LDA gives In(Ge) (next to 6 Se) in GeSSe (P-3m1) (doped with 12.5% indium) a DOS within ~0.4 eV of EF of 0.246 states/eV per atom.
r2SCAN+rVV10 gives B substituting for C (next to 2 Ta and 4 W) in TaW3C4 (Pmm2) (1 in 16) a DOS within ~0.4 eV of EF of 0.369 states/eV per atom.
r2SCAN predicts that In(Sn) (site 1 of 2) in a sheet of TaSn3Se8 (site fraction 1/6) has a DOS within ~0.4 eV of EF of 0.164 states/eV per atom.
PBE predicts that In(W) (site 2 of 2) in tungsten mononitride (P63/mmc) (site fraction 1/16) has a DOS within ~0.4 eV of EF of 0.316 states/eV per atom.
PBE+D3 predicts that famatinite-type Cu3AsSe4 has a DOS within ~0.4 eV of EF of 0.421 states/eV per atom.
r2SCAN gives a neutral O interstitial in V2H (I41/amd) (24-atom cell) a DOS within ~0.4 eV of EF of 0.539 states/eV per atom.
LDA gives ordered Ge0.125Si0.875 (R3) a DOS within ~0.4 eV of EF of 0.140 states/eV per atom.
revTPSS gives ordered Ta0.25Nb0.75P (Pmm2) a DOS within ~0.4 eV of EF of 0.310 states/eV per atom.
PBEsol gives ordered PbSi1.5Ge2.5 (I-4m2) a DOS within ~0.4 eV of EF of 0.129 states/eV per atom.
BLYP gives CoNi4Si5 (Cmmm) a DOS within ~0.4 eV of EF of 0.360 states/eV per atom.
WC predicts that Ti2CN (P4/mmm) has a DOS within ~0.4 eV of EF of 0.290 states/eV per atom.
r2SCAN+rVV10 gives a neutral Nb vacancy in TiNbCN (R3m) (28-atom cell) a DOS within ~0.4 eV of EF of 0.272 states/eV per atom.
PBE gives an atomically thin sheet of CrPtSe4 (remark: doubtful) a DOS within ~0.4 eV of EF of 0.523 states/eV per atom and a spin polarization near EF of 52.54 %.
PBEsol gives PtSn4 (Ccce) (remark: doubtful) a DOS within ~0.4 eV of EF of 0.391 states/eV per atom.
PBE predicts that Sc(La) (site 2 of 2) in La3Al11 (C2/m) (site fraction 1/6) has a DOS within ~0.4 eV of EF of 0.349 states/eV per atom.
PBEsol gives Mn2RuPtP2 (Pmn21) a DOS within ~0.4 eV of EF of 0.445 states/eV per atom, a spin polarization near EF of -21.93 %, a Voigt–Reuss–Hill shear modulus of 69.31 GPa, a Hill-averaged Young's modulus of 186.8 GPa and a maximum atom-resolved spin moment of 2.934 μ_B.